Zn_3 supported on the 0.5 ML (2×1) phase of O chemisorbed in the threefold hollows of W(110), lowest total energy among the structures sampled, no cluster-surface reaction / RPBE (remark: the same calculation in r2SCAN+rVV10 missed its lab check) / cluster binding energy per atom vs. separated adatoms on the surface (positive = bound): 0.18 eV / detachment energy of one atom to an isolated adatom: 0.31 eV / formation energy per metal atom (reference: bulk metal): 0.20 eV / Eb = (E_slab + n E_atom − E_cluster/slab)/n: 0.54 eV
3-atom Mo cluster on H-covered Si(100)-(2×1), each dimer atom bearing one H, minimum-energy geometry found, adsorbate–surface reaction allowed / r2SCAN+rVV10 (remark: this method missed its lab check; an atom lies within the surface; includes the cost of raising sunken adatoms to the surface; it reacts with the surface, and a lower structure may well be missing) / cluster binding energy per atom vs. separated adatoms on the surface (positive = bound): 0.34 eV